Task: estimate the GGA-PBEsol result for neutral aluminum on the titanium site (Al_Ti) in AlRu2Ti [P4/mmm, tetragonal] (32-atom cell, chemical potentials of the pure elements).
Answer: formation energy 0.15 eV

Q: What does BEEF-vdW give for a (101) thin film of Al3PtRu2 (~11 Å thick ({310} of the parent cubic lattice))?
A: The theoretical band gap is 0.00 eV.

Task: estimate the DFT-LDA result for the (1 1 0) surface plane of Ga3Co4Ge [P4/mmm, tetragonal] (t_film = 4.0 Å).
Answer: average DOS within approximately ±0.2 eV of the Fermi level 1.373 states/eV per atom, spin polarisation near the Fermi level -35.05 % and largest single-site spin moment (m_max) 0.549 Bohr magnetons

Q: What does optB88-vdW+U give for Ca2Zn2S3O [Pmm2]?
A: The conduction-band effective mass is 0.28 m₀.